Simulation summary

When beryllium selenide (BeSe) [P4/nmm] (uniaxial strain ∥ [100]: -1%) is calculated with GFN1-xTB (tight binding), the lowest optical-branch frequency at the BZ center (negative for an imaginary mode) is 102.0 cm^-1.
We ran vdW-DF-cx on zinc-blende InP [F-43m] (+5.4% shear strain between [001] and [110]) and found that its lowest optical-branch frequency at the BZ center (negative for an imaginary mode) is 292.2 cm^-1.
When platinum silicide (Pt<sub>3</sub>Si) [Pm-3m] is calculated with LDA, the lowest optical-branch frequency at the BZ center (negative for an imaginary mode) is -89.23 cm^-1.
We ran PBEsol on TiRu<sub>2</sub> intermetallic [Cmmm] and found that its lowest optical-branch frequency at the BZ center (negative for an imaginary mode) is 105.3 cm^-1.
We ran PBEsol on VRhZn intermetallic [P4/nmm] (-2% equibiaxial strain in (001)) and found that its lowest optical-branch frequency at the BZ center (negative for an imaginary mode) is 88.84 cm^-1.
When Ni8Sn [I4/mmm] is calculated with PBEsol, the lowest optical-branch frequency at the BZ center (negative for an imaginary mode) is 142.3 cm^-1.
When TlBa<sub>2</sub>O<sub>3</sub>Br [P4/nmm] is calculated with r2SCAN, the lowest optical-branch frequency at the BZ center (negative for an imaginary mode) is -34.32 cm^-1, the mean clamped-ion dielectric constant is 4.708 and the static refractive index n(0) averaged over directions is 2.170.
We ran PBEsol on ZrGeO<sub>4</sub> [Cmmm] and found that its lowest optical-branch frequency at the BZ center (negative for an imaginary mode) is 122.6 cm^-1, its mean clamped-ion dielectric constant is 4.936 and its static refractive index n(0) averaged over directions is 2.222.
We ran r2SCAN+D3(BJ) on zinc indium aluminum sulfide (Zn<sub>3</sub>InAlS<sub>6</sub>) [R3m] and found that its lowest optical-branch frequency at the BZ center (negative for an imaginary mode) is 33.54 cm^-1.
When Mg<sub>5</sub>STe<sub>4</sub> [Imm2] is calculated with r2SCAN, the lowest optical-branch frequency at the BZ center (negative for an imaginary mode) is 41.52 cm^-1, the mean clamped-ion dielectric constant is 4.819 and the static refractive index n(0) averaged over directions is 2.195.
When In3AuSb4 [I-42m] is calculated with vdW-DF, the lowest optical-branch frequency at the BZ center (negative for an imaginary mode) is 32.23 cm^-1.
When Cu<sub>2</sub>LuLaO<sub>2</sub>Se<sub>2</sub> [P4mm] (-1% equibiaxial strain in (100)) is calculated with r2SCAN+D4, the lowest optical-branch frequency at the BZ center (negative for an imaginary mode) is 53.54 cm^-1, the mean clamped-ion dielectric constant is 7.357 and the static refractive index n(0) averaged over directions is 2.712.